crystal & space group & system & theory & remark & result \\
\hline
LaNi$_2$Mg & R$\bar{3}$m, no. 166 & on the lattice of LaNi2In & r2SCAN+SOC & - & DOS within ~0.2 eV of E$_F$ 0.614 states/eV per atom; mean Fermi velocity ⟨v$_F$⟩ 3.523 10⁵ m/s \\
Ti2Au & I4/mmm & - & HISS & - & DOS within ~0.2 eV of E$_F$ 0.264 states/eV per atom; mean Fermi velocity ⟨v$_F$⟩ 6.065 10⁵ m/s \\
Zr$_2$Cu$_3$In$_2$ & R$\bar{3}$m, no. 166 & - & LDA & - & DOS within ~0.2 eV of E$_F$ 0.635 states/eV per atom \\
rhombohedral molybdenum diboride & - & - & HSE & - & DOS within ~0.2 eV of E$_F$ 0.254 states/eV per atom \\
Lu$_2$In & P6$_3$/mmc, no. 194 & - & HSE & - & DOS within ~0.2 eV of E$_F$ 0.747 states/eV per atom \\
ordered InAs$_{0.25}$Sb$_{0.75}$ & R3m, no. 160 & - & r²SCAN & - & DOS within ~0.2 eV of E$_F$ 0.034 states/eV per atom \\
Ru$_2$PtCu$_2$Al$_3$ & Cmm2, no. 35 & - & HSE & - & DOS within ~0.2 eV of E$_F$ 0.410 states/eV per atom \\
Mg$_2$LaInSi & I4mm, no. 107 & - & GGA-PBEsol & - & DOS within ~0.2 eV of E$_F$ 0.573 states/eV per atom; G$_H$ 29.26 GPa; Hill-averaged Young's modulus 75.42 GPa; C$_{11}$ 86.97 GPa; C$_{12}$ 47.80 GPa; C$_{13}$ 46.25 GPa \\
Ag$_2$CuIn & P4/mmm, no. 123 & - & r²SCAN & - & DOS within ~0.2 eV of E$_F$ 0.276 states/eV per atom; mean Fermi velocity ⟨v$_F$⟩ 12.18 10⁵ m/s; G$_H$ 26.09 GPa; Hill-averaged Young's modulus 71.94 GPa; C$_{11}$ 119.7 GPa; C$_{12}$ 106.8 GPa \\
ZrSi2 & I4/mmm & - & r²SCAN & - & DOS within ~0.2 eV of E$_F$ 0.700 states/eV per atom; mean Fermi velocity ⟨v$_F$⟩ 5.251 10⁵ m/s; direction-averaged Drude plasma frequency 6.509 eV; intraband plasma energy for polarisation parallel to the basal plane 6.740 eV; Drude plasma frequency for light polarized along c 6.020 eV; direction-averaged ρλ 7.713 10⁻¹⁶ Ω m² \\
BaSrPdGa & R3m & - & GGA-PBEsol & - & DOS within ~0.2 eV of E$_F$ 0.986 states/eV per atom; mean Fermi velocity ⟨v$_F$⟩ 3.165 10⁵ m/s; G$_H$ 4.09 GPa; Hill-averaged Young's modulus 11.48 GPa; C$_{11}$ 38.57 GPa; C$_{12}$ 31.76 GPa \\
Cs$_2$HgI & Cmcm, no. 63 & - & HSE & doubtful & DOS within ~0.2 eV of E$_F$ 0.430 states/eV per atom \\
YLiAu$_4$ & R3m, no. 160 & on the lattice of YPdAu4 & HSEsol & - & DOS within ~0.2 eV of E$_F$ 0.370 states/eV per atom \\
Ru$_2$HfGe$_2$ & I4/mmm, no. 139 & on the lattice of Co2HfGe2 & GGA-PBEsol & - & DOS within ~0.2 eV of E$_F$ 0.701 states/eV per atom \\
CaZr2Ru2 & I4/mmm & - & r²SCAN & - & DOS within ~0.2 eV of E$_F$ 0.584 states/eV per atom \\
Pd$_3$S$_2$ & R32, no. 155 & - & HSE & - & DOS within ~0.2 eV of E$_F$ 0.295 states/eV per atom \\